Simulation summary

crystal & space group & case & theory & result \\
\hline
Sn5SiC4 & Cm & - & r2SCAN & density of states within about 0.2 eV of the Fermi level 0.310 states/eV per atom \\
Fe$_{3}$Si$_{2}$ & R$\bar{3}$m & (0001) biaxial strain, ε = -0.75% & OFR2 & density of states within about 0.2 eV of the Fermi level 0.538 states/eV per atom; spin polarisation near the Fermi level -69.09 %; largest spin moment on one atom 1.700 μB; energy relative to the unstrained cell 2.389 meV/atom; mean in-plane stress, positive in tension -3.788 GPa \\